- Zn2GeSiP4 [I-42m]: DFT (r2SCAN) hole mass (harmonic mean over directions) 0.251 m_e